DFT results

Calculations on polar orthorhombic (Pca21) Hf0.5Zr0.5O2 with N on 3.12% of the anion sites and compensating vacancies on 1.56% of the O sites ((111) film at 0% biaxial strain, one quasi-random Hf16Zr16O61N2 cell) with r²SCAN+rVV10 yield an effective coordination number (ECN) of Hf of 6.7, a mean interatomic distance from Hf to its bonded neighbors of 2.135 Å, an effective coordination number (ECN) of Zr of 6.6, a mean interatomic distance from Zr to its bonded neighbors of 2.144 Å, an effective coordination number (ECN) of O of 3.4 and a mean interatomic distance from O to its bonded neighbors of 2.139 Å.